Computed values

According to r2SCAN+rVV10, pristine GaAs(110) after adsorption of 8.9 HF/nm² (A = 1.35 nm² per surface cell) (remark: this method missed its lab check on level shifts) has a highest occupied level of the slab's upper half (relative to vacuum) of -6.20 eV and a lowest unoccupied level of the slab's upper half (relative to vacuum) of -4.63 eV.
At the HSE06//r2SCAN+rVV10 level, HfO2 (amorphous, initially bare) after HCl adsorption to a surface coverage of 0.8 per square nanometer (A = 1.20 nm² per surface cell) (remark: one patch of a glass that a learned potential made) shows a highest occupied level of the slab's upper half (relative to vacuum) of -7.84 eV and a lowest unoccupied level of the slab's upper half (relative to vacuum) of -2.37 eV.
At the r2SCAN+rVV10 level, F-bearing a-SiO2 in a rearranged geometry after 1:2 exchange of O for F at 2.1 O sites/nm² (A = 1.45 nm² per surface cell) (remark: one patch of a glass that a learned potential made) shows a highest occupied level of the slab's upper half (relative to vacuum) of -9.36 eV and a lowest unoccupied level of the slab's upper half (relative to vacuum) of -2.47 eV.
At the HSE06//r2SCAN+rVV10 level, Si(110), with one H on each top Si atom, after replacing 2.4 H per nm² by F (1.25 nm² cell) (remark: r2SCAN+rVV10 missed its lab check on level shifts) shows a highest occupied level of the slab's upper half (relative to vacuum) of -5.49 eV and a lowest unoccupied level of the slab's upper half (relative to vacuum) of -3.85 eV.
At the HSE06//r2SCAN+rVV10 level, a rearranged form of amorphous InGaZnO4 with OH, after adsorbing 3.4 HF per nm² (1.16 nm² cell) (remark: a rebuilt layer, which a real surface needn't reach; one patch of a glass that a learned potential made) shows a highest occupied level of the slab's upper half (relative to vacuum) of -7.90 eV and a lowest unoccupied level of the slab's upper half (relative to vacuum) of -3.59 eV.
At the HSE06//r2SCAN+rVV10 level, initially bare MgO(100), after adsorbing 2.8 HF per nm² (1.41 nm² cell) (remark: a rebuilt layer, which a real surface needn't reach) shows a highest occupied level of the slab's upper half (relative to vacuum) of -6.83 eV and a lowest unoccupied level of the slab's upper half (relative to vacuum) of -1.29 eV.
According to r2SCAN+rVV10, hydroxylated rutile SnO2(110), with 4.7 terminal OH and 4.7 bridging OH per nm², after replacing 4.7 OH per nm² by Cl (A = 1.29 nm² per surface cell) (remark: sensitive to the slab's thickness) has a highest occupied level of the slab's upper half (relative to vacuum) of -7.04 eV and a lowest unoccupied level of the slab's upper half (relative to vacuum) of -6.01 eV.
According to r2SCAN+rVV10, GaN(0001) with every outermost Ga singly capped (NH2:NH3 = 3:1), following NH2 → F ligand exchange at 2.9 nm⁻² (A = 1.05 nm² per surface cell) (remark: the polar slab has an unscreened field) has a highest occupied level of the slab's upper half (relative to vacuum) of -5.70 eV and a lowest unoccupied level of the slab's upper half (relative to vacuum) of -2.23 eV.
At the r2SCAN+rVV10 level, hydroxylated wurtzite ZnO(0001) (5.6 bridging OH/nm²) following adsorption of 5.5 HF/nm² (A = 1.08 nm² per surface cell) (remark: a rebuilt layer, which a real surface needn't reach; the polar slab has an unscreened field) shows a highest occupied level of the slab's upper half (relative to vacuum) of -7.37 eV and a lowest unoccupied level of the slab's upper half (relative to vacuum) of -5.66 eV.
According to HSE06//r2SCAN+rVV10, F-bearing a-Al2O3 in a rearranged geometry after 1:2 exchange of O for F at 1.8 O sites/nm² (A = 1.11 nm² per surface cell) (remark: a rebuilt layer, which a real surface needn't reach; one patch of a glass that a learned potential made) has a highest occupied level of the slab's upper half (relative to vacuum) of -9.93 eV and a lowest unoccupied level of the slab's upper half (relative to vacuum) of -3.42 eV.
According to HSE06//r2SCAN+rVV10, HCl-adsorbed β-Si3N4(10-10) (4.5 molecules/nm², initially bare) (A = 1.32 nm² per surface cell) (remark: a rebuilt layer, which a real surface needn't reach) has a highest occupied level of the slab's upper half (relative to vacuum) of -6.85 eV and a lowest unoccupied level of the slab's upper half (relative to vacuum) of -1.29 eV.
According to r2SCAN+rVV10, bare AlN(10-10) (0.93 nm² cell) has a highest occupied level of the slab's upper half (relative to vacuum) of -5.83 eV and a lowest unoccupied level of the slab's upper half (relative to vacuum) of -2.68 eV.
At the HSE06//r2SCAN+rVV10 level, 4H-SiC(0001), with one H on each top Si atom, after adsorbing 3.1 HF per nm² (0.98 nm² cell) (remark: a rebuilt layer, which a real surface needn't reach; on the hexagonally stacked one of this polytype's two terraces; r2SCAN+rVV10 missed its lab check on level shifts) shows a highest occupied level of the slab's upper half (relative to vacuum) of -6.60 eV and a lowest unoccupied level of the slab's upper half (relative to vacuum) of -3.32 eV.
At the r2SCAN+rVV10 level, initially bare Si0.5Ge0.5(100), with buckled dimers (p(2×2)), after adsorbing 13.1 Br per nm² (A = 1.23 nm² per surface cell) (remark: a rebuilt layer, which a real surface needn't reach; one random arrangement of the alloy; this method missed its lab check on level shifts) shows a highest occupied level of the slab's upper half (relative to vacuum) of -5.99 eV and a lowest unoccupied level of the slab's upper half (relative to vacuum) of -4.62 eV.
According to r2SCAN+rVV10, the hydroxylated β-Ga2O3(010) surface (5.8 terminal OH nm⁻², 5.8 bridging OH nm⁻²) after substitution of Br for 5.8 OH nm⁻² (A = 1.37 nm² per surface cell) has a highest occupied level of the slab's upper half (relative to vacuum) of -7.11 eV and a lowest unoccupied level of the slab's upper half (relative to vacuum) of -4.55 eV.
At the r2SCAN+rVV10 level, F-covered InP(110) at a coverage of 2.7 F atoms/nm², starting from the clean surface (A = 1.47 nm² per surface cell) (remark: a rebuilt layer, which a real surface needn't reach; this method missed its lab check on level shifts) shows a highest occupied level of the slab's upper half (relative to vacuum) of -5.43 eV and a lowest unoccupied level of the slab's upper half (relative to vacuum) of -3.89 eV.
According to r2SCAN+rVV10, the rearranged hydroxylated (OH-terminated) hexagonal La2O3(0001) surface at an adsorbed HCl coverage of 1.7 nm⁻² (A = 1.20 nm² per surface cell) (remark: a rebuilt layer, which a real surface needn't reach) has a highest occupied level of the slab's upper half (relative to vacuum) of -5.70 eV and a lowest unoccupied level of the slab's upper half (relative to vacuum) of -1.49 eV.
According to HSE06//r2SCAN+rVV10, bixbyite-type Y2O3(111) with 6.2 HF per nm² adsorbed on the clean surface (A = 1.94 nm² per surface cell) (remark: a rebuilt layer, which a real surface needn't reach) has a highest occupied level of the slab's upper half (relative to vacuum) of -6.09 eV and a lowest unoccupied level of the slab's upper half (relative to vacuum) of -1.02 eV.